DFT results

* ThBi<sub>2</sub>O<sub>5</sub> (R-3m, No. 166): r2SCAN+rVV10 formation enthalpy -2.36 eV atom⁻¹
* ilmenite SnZnO<sub>3</sub>: DFT-r2SCAN formation enthalpy -1.72 eV atom⁻¹
* InLiO<sub>2</sub> (Pna2<sub>1</sub>, No. 33): r2SCAN+rVV10 formation enthalpy -1.90 eV atom⁻¹
* Ir<sub>3</sub>Rh (Pm-3m, No. 221): DFT-r2SCAN formation enthalpy -0.01 eV atom⁻¹
* ZnAl2S4 (P1): DFT-r2SCAN formation enthalpy -1.15 eV atom⁻¹
* ScIr3B2 (P6/mmm): DFT-r2SCAN formation enthalpy -0.69 eV atom⁻¹
* SnCaS<sub>3</sub> (R-3, No. 148): DFT-PBEsol formation enthalpy -1.07 eV atom⁻¹
* HfGe<sub>2</sub>N<sub>4</sub> (R-3m, No. 166), spin polarization neglected: r2SCAN+rVV10 formation enthalpy -0.73 eV atom⁻¹
* CuV<sub>4</sub>Ge<sub>2</sub>As (I4/mcm, No. 140): DFT-r2SCAN formation enthalpy -0.33 eV atom⁻¹
* SnAcI (P-3m1, No. 164): r2SCAN+rVV10 formation enthalpy -1.17 eV atom⁻¹
* Ru4SiAs (P21/m): DFT-PBE formation enthalpy -0.22 eV atom⁻¹
* La<sub>2</sub>PTe (R-3m, No. 166): DFT-PBE formation enthalpy -1.67 eV atom⁻¹
* Zn<sub>4</sub>Cu<sub>7</sub>S<sub>8</sub> (Cm, No. 8): DFT-r2SCAN formation enthalpy -0.53 eV atom⁻¹
* LiSi<sub>8</sub>BO<sub>18</sub> (P1, No. 1): DFT-r2SCAN formation enthalpy -2.90 eV atom⁻¹
* BaNa<sub>2</sub>O<sub>2</sub> (P-3m1, No. 164): DFT-r2SCAN formation enthalpy -1.91 eV atom⁻¹
* Mo<sub>2</sub>Tb<sub>2</sub>C<sub>3</sub> (C2/m, No. 12): DFT-r2SCAN formation enthalpy -0.45 eV atom⁻¹